* amorphous InGaZnO4 generated with a cooling rate of 270 K/ps, Ga atom (bonded to 5 O; 4.00 Å from the defect) at interstitial H (charge +1; as a hydroxyl; nearest metals Zn at 2.5 Å, Ga at 2.6 Å, In at 2.6 Å, Zn at 2.9 Å and In at 3.1 Å): LAK on r2SCAN geometries (remark: such values missed their lab check; a learned potential made the glass; the sign means little, as η is near 1) quadrupole coupling C_Q of ⁷¹Ga -15.8 MHz